DFT results

non-crystalline In–Ga–Zn oxide with [In]:[Ga]:[Zn] = 1:3:6, O atom (bonded to 1 Ga and 3 Zn at 1.87 to 2.04 Å), defect-free, quenched sample 7 by HSE06 on r2SCAN geometries (remark: such values missed their lab check; a learned potential made the glass) → NQCC C_Q for ¹⁷O -3.33 MHz